Simulation summary

According to r²SCAN with a full core hole, an O atom (neighbours Zn at 1.94 Å (which has 4 O), In at 2.14 Å (5 O), In at 2.14 Å (5 O), In at 2.34 Å (7 O)) in a-InGaZnO4 (pristine structure from quench run 7, 1 eV line broadening, absolute energy scale set by the measured peak of ZnO) (remark: not checked against measurements; a learned potential made the glass) has a peak cross-section of the O K-edge absorption (1st of 2 peaks) of 0.92 Mb and a peak cross-section of the O K-edge absorption (2nd of 2 peaks) of 0.84 Mb.